crystal; case; functional; remark; bond strength (BDE, 0 K) [eV]
gas-phase dissociation La(OH)(OEt)2 → La(OEt)2 + OH; -; PBE0-D3(BJ)//ωB97X-D3(BJ); not checked against measurements; 4.95
the gas-phase dissociation NiMe2(cod) → NiMe(cod) + CH3; cod: 1,5-cyclooctadiene; ωB97M-V//ωB97X-D3(BJ); not checked against measurements; 1.73
gas-phase dissociation CoCp(vtms) → CoCp + SiMe3(vinyl); vtms: vinyltrimethylsilane; r2SCAN-D4//ωB97X-D3(BJ); not checked against measurements; 2.35
unimolecular decomposition of WF5(SH)(g) to WF4(SH)(g) and F(g); -; CCSD(T)//ωB97X-D3(BJ); "not checked against measurements; some of this molecule's thresholds have a large triples correction"; 4.15
gas-phase dissociation W(CO)4(NMe3) → W(CO)4 + NMe3; -; r2SCAN-D4//ωB97X-D3(BJ); not checked against measurements; 1.76
gas-phase dissociation SeH(NEt2) → SeH + NEt2; -; ωB97M-V//ωB97X-D3(BJ); not checked against measurements; 1.95
the gas-phase dissociation Cr(CO)5(PH3) → Cr(CO)4(PH3) + CO; -; r2SCAN-D4//ωB97X-D3(BJ); not checked against measurements; 1.96
gas-phase dissociation SnMe3(NiPr2) → SnMe2(NiPr2) + CH3; -; B2GP-PLYP-D3(BJ)//ωB97X-D3(BJ); not checked against measurements; 2.75
gas-phase dissociation SbCl2(OiPr) → SbCl(OiPr) + Cl; -; PBE0-D3(BJ)//ωB97X-D3(BJ); not checked against measurements; 3.55
gas-phase dissociation CoCp(CO)(NMe3) → Co(CO)(NMe3) + Cp; -; B2GP-PLYP-D3(BJ)//ωB97X-D3(BJ); "not checked against measurements; a ground state's spin is unsure; spin-contaminated; an electronic state is unsure"; 2.84
bond scission in a free Cr(CO)4(PF3) molecule to form Cr(CO)3(PF3) and CO; -; r2SCAN-D4//ωB97X-D3(BJ); not checked against measurements; 1.96
the gas-phase dissociation Sc(iPr)Cl2 → ScCl2 + iPr; -; PBE0-D3(BJ)//ωB97X-D3(BJ); not checked against measurements; 2.70
gas-phase dissociation CuCp(CO) → CuCp + CO; -; CCSD(T)//ωB97X-D3(BJ); not checked against measurements; 2.10
gas-phase dissociation MoCl4(thf)2 → MoCl3(thf)2 + Cl; thf: tetrahydrofuran; PBE0-D3(BJ)//ωB97X-D3(BJ); not checked against measurements; 2.98
the gas-phase dissociation AlBr3(py) → AlBr2(py) + Br; py: pyridine; CCSD(T)//ωB97X-D3(BJ); not checked against measurements; 4.58
gas-phase dissociation TeMe(OSiMe3) → TeMe + OSiMe3; -; CCSD(T)//ωB97X-D3(BJ); not checked against measurements; 2.87
the gas-phase dissociation As(NHMe)3 → As(NHMe)2 + NHMe; -; ωB97M-V//ωB97X-D3(BJ); not checked against measurements; 2.75
gas-phase dissociation As(iPr)3 → As(iPr)2 + iPr; -; PBE0-D3(BJ)//ωB97X-D3(BJ); not checked against measurements; 2.32